First-principles data

Task: estimate the PBE+D4 result for β-indium monoselenide (at 1.5 GPa).
Answer: lowest optical phonon at the zone centre (negative if imaginary) 19.03 cm⁻¹

Q: What does DFT (PBEsol) give for Ba2TiTaO6 [P4/mmm, tetragonal] (-2.4% biaxial strain in the (100) plane)?
A: The density of states within about 0.2 eV of the Fermi level is 0.199 states/eV per atom, the energy relative to the unstrained cell is 20.14 meV/atom and the mean in-plane stress, positive in tension is -10.52 GPa.

Q: What does MS2 give for Hf2P [P-62m, hexagonal] (+3% biaxial strain in the (0001) plane, other dimensions held)?
A: The density of states within about 0.2 eV of the Fermi level is 0.835 states/eV per atom.

Q: What does optB86b-vdW give for WTaSe2Te2 [P-6m2, hexagonal]?
A: The volume is 23.6 Å³ per atom.